DFT results

compound & case & functional & remark & isotropic part of the nitrogen-14 hyperfine tensor [MHz] & ¹⁴N anisotropic hyperfine constant b (A∥ = a + 2b) [MHz] & ¹⁴N nuclear quadrupole coupling constant [MHz] & spin density integrated over the atom's Voronoi cell [electrons] \\
\hline
wurtzite gallium(III) nitride & Zn_Ga-B_Ga, charge 0, spin 1/2, about C1 symmetry, nucleus: N with 3 Ga at 1.93 to 1.94 Å, with the most spin & DD-PBE0 on HSE06 geometries & - & 28.8 & 36.9 & 4.35 & 0.804 \\
w-aluminum nitride & V_Al-S_N, charge 0, spin 1, about Cs symmetry, nucleus: N with 4 Al at 1.89 to 1.90 Å, 2.9 Å from the atom with the most spin, mean of 2 alike, the higher in isotropic coupling's size of 2 such & DD-PBE0 on HSE06 geometries & - & 2.03 & 1.13 & 0.11 & 0.038 \\
h-boron nitride & C_N-Be_B, at the measured lattice, charge 0, spin 1, about C2v symmetry, nucleus: N with 3 B at 1.44 to 1.46 Å, 2.4 Å from the atom with the most spin, mean of 2 alike & PBEsol on HSE06 geometries & the ground state is unsure & 5.93 & -1.25 & 0.07 & 0.082 \\